When SiH3F(a) → SiH3(a) + F(a) on the Si-terminated (112) face of the tetragonal polymorph of MoSi2 is calculated with harmonic transition-state theory on RPBE//rev-vdW-DF2, the log10 of the forward rate coefficient in s⁻¹ at 200 °C is 2.8, the log10 of the forward rate coefficient in s⁻¹ at 300 °C is 4.4, the log10 of the forward rate coefficient in s⁻¹ at 400 °C is 5.5, the log10 of the reverse rate constant in s⁻¹ at 300 °C, per site at unit coverages is -5.4 and the log₁₀ of the surface reaction probability per collision from the gas phase at 300 °C is -11.5. We ran harmonic transition-state theory on r2SCAN+rVV10//rev-vdW-DF2 on the reaction Mo(N(CH3)2)2* → Mo(N(CH3)2)* + N(CH3)2* on Si-terminated Mo3Si(110) (remark: the same calculation in rev-vdW-DF2 missed its lab check on barriers) and found that its log10 of the forward rate coefficient in s⁻¹ at 200 °C is 6.5, its log10 of the forward rate coefficient in s⁻¹ at 300 °C is 7.9, its log10 of the forward rate coefficient in s⁻¹ at 400 °C is 8.9 and its log10 of the reverse rate constant in s⁻¹ at 300 °C, per site at unit coverages is 11.2. When the reaction Ir(C2H4)(acac)* → Ir(C2H4)* + acac* on Ir(211) (acac: acetylacetonate) is calculated with harmonic transition-state theory on r2SCAN+rVV10//rev-vdW-DF2 (remark: the same calculation in rev-vdW-DF2 missed its lab check on barriers), the log10 of the forward rate coefficient in s⁻¹ at 200 °C is 7.3, the log10 of the forward rate coefficient in s⁻¹ at 300 °C is 8.2, the log10 of the forward rate coefficient in s⁻¹ at 400 °C is 8.8 and the log10 of the reverse rate constant in s⁻¹ at 300 °C, per site at unit coverages is 3.1. When the reaction Co(Me-amd)* → Co* + Me-amd* on Si-terminated CoSi2(111) (Me-amd: N,N'-dimethylacetamidinate) is calculated with harmonic transition-state theory on optB88-vdW//rev-vdW-DF2 (remark: the same calculation in rev-vdW-DF2 missed its lab check on barriers; no saddle was found on the path), the log10 of the forward rate coefficient in s⁻¹ at 200 °C is 2.1, the log10 of the forward rate coefficient in s⁻¹ at 300 °C is 4.0, the log10 of the forward rate coefficient in s⁻¹ at 400 °C is 5.4 and the log10 of the reverse rate constant in s⁻¹ at 300 °C, per site at unit coverages is 7.7. When the reaction TaNF* + H* → TaN* + HF* on N-terminated ε-TaN(10-11) is calculated with harmonic transition-state theory on optB88-vdW//rev-vdW-DF2 (remark: the same calculation in rev-vdW-DF2 missed its lab check on barriers; a reactant or product has no intact minimum), the log10(kf/s⁻¹) at 200 °C, per site at unit coverages is -27.5, the log10(kf/s⁻¹) at 300 °C, per site at unit coverages is -20.3 and the log10(kf/s⁻¹) at 400 °C, per site at unit coverages is -15.3. When the reaction NH3(a) → NH2(a) + H(a) on Al-terminated γ-TiAl(110) is calculated with harmonic transition-state theory on rev-vdW-DF2 (remark: this method missed its lab check on barriers), the log10 of the forward rate coefficient in s⁻¹ at 200 °C is 4.5, the log10 of the forward rate coefficient in s⁻¹ at 300 °C is 5.8, the log10 of the forward rate coefficient in s⁻¹ at 400 °C is 6.7, the log10 of the reverse rate constant in s⁻¹ at 300 °C, per site at unit coverages is -0.1 and the log₁₀ of the surface reaction probability per collision from the gas phase at 300 °C is -2.3. When the reaction SiIN(CH3)2* → SiN(CH3)2* + I* on Si-terminated C54-TiSi2(111) is calculated with harmonic transition-state theory on rev-vdW-DF2 (remark: this method missed its lab check on barriers), the log10 of the forward rate coefficient in s⁻¹ at 200 °C is 9.2, the log10 of the forward rate coefficient in s⁻¹ at 300 °C is 10.0, the log10 of the forward rate coefficient in s⁻¹ at 400 °C is 10.6 and the log10 of the reverse rate constant in s⁻¹ at 300 °C, per site at unit coverages is 9.4. We ran harmonic transition-state theory on r2SCAN+rVV10//rev-vdW-DF2 on the reaction CH3C(CH)NC* → CH3CCH* + CN* on Co/Si-terminated CoSi(100) (remark: the same calculation in rev-vdW-DF2 missed its lab check on barriers; the slab's lower magnetic state isn't used) and found that its log10 of the forward rate coefficient in s⁻¹ at 200 °C is 3.5, its log10 of the forward rate coefficient in s⁻¹ at 300 °C is 5.1, its log10 of the forward rate coefficient in s⁻¹ at 400 °C is 6.3 and its log10 of the reverse rate constant in s⁻¹ at 300 °C, per site at unit coverages is 7.6.